DFT results

NiTe (space group R-3m), +2% uniaxial strain along [1-100] by PBEsol+DMFT -> largest long-lived d-shell local moment in the paramagnetic state 0.078 μ_B, largest instantaneous d-shell magnetic moment 1.009 μ_B, quasiparticle mass enhancement 1.329
Ti2SnS5Se (space group P3m1) by r²SCAN+D3(BJ) (remark: doubtful: the gap is so narrow that the bands may be crossed or inverted) -> computed Eg 0.02 eV
ordered Cd0.25Mg0.75S (space group R-3m) by GGA-PBEsol -> computed lowest direct band-gap energy E_dir 2.202 eV
full-Heusler NbFe2Al (space group Fm-3m), -1% isotropic strain within the (110) plane by vdW-DF -> E_strain 3.836 meV per atom, direction-averaged in-plane stress σip (positive for tension) -4.124 GPa